Calculated properties

crystal & symmetry & system & theory & remark & result \\
\hline
Cs$_{2}$InBi & I4$_{1}$cd, No. 110 & - & r2SCAN+rVV10 & - & formation energy from the elements -0.43 eV/atom \\
Ti$_{2}$CuSn & Pmmn, No. 59 & - & r2SCAN & - & calculated electronic band gap 0.00 eV \\
Mn$_{2}$Rh$_{2}$S$_{5}$ & Pca2$_{1}$, No. 29 & - & r2SCAN+U & - & formation energy from the elements -0.81 eV/atom \\
BaBi & P6$_{3}$/mmc, No. 194 & - & r2SCAN & - & formation energy from the elements -1.09 eV/atom \\
CaYPt2 & Cmcm & - & revTPSS & - & formation energy from the elements -0.93 eV/atom \\
Mn$_{2}$TiWO$_{6}$ & P2$_{1}$/c, No. 14 & - & r2SCAN+U & - & largest atomic magnetic moment 4.16 μB; magnetic polarization J 0.00 T; E(lowest non-FM order) − E(FM) -59 meV per magnetic atom \\
Cu7NiAl8S16 & P-4m2 & - & PBEsol & - & formation energy from the elements -0.81 eV/atom \\
FeNi$_{2}$Ge$_{2}$As & Pnma, No. 62 & (001)-oriented surface & r2SCAN & - & surface energy γ 1.40 J/m2 \\
MgPtP$_{2}$ & P$\bar{3}$m1, No. 164 & - & r2SCAN+rVV10 & - & formation energy from the elements -0.55 eV/atom \\
Bi$_{3}$GaTe$_{6}$ & Cm, No. 8 & - & r2SCAN+rVV10 & the magnetic order is undecided & magnetic moment per atom 0.01 μB/atom \\
NaGaH$_{4}$ & I4$_{1}$/amd, No. 141 & - & r2SCANh & - & calculated direct gap E$_{g}$^dir 5.51 eV; density 2.07 g/cm³; energy relative to the most stable decomposition products 8 meV/atom \\
MnCo$_{2}$CuInSi & R3m, No. 160 & - & r2SCAN & - & formation energy from the elements -0.20 eV/atom \\
FePtAl$_{2}$ & Fm$\bar{3}$m, No. 225 & - & r2SCAN & - & bulk modulus B 157 GPa \\
BaTaCu$_{2}$As$_{3}$ & P222$_{1}$, No. 17 & - & r2SCAN & - & cell volume per atom 22.4 Å³/atom \\
Bi$_{4}$O$_{5}$S & P1, No. 1 & - & r2SCAN+rVV10 & - & density 8.98 g/cm³; energy relative to the most stable decomposition products 63 meV/atom; atomisation energy per atom 3.92 eV/atom \\
K3 Sb2 Sm1 & P$\bar{3}$m1 & NSP calculation & r2SCAN+rVV10 & - & formation energy from the elements -0.63 eV/atom \\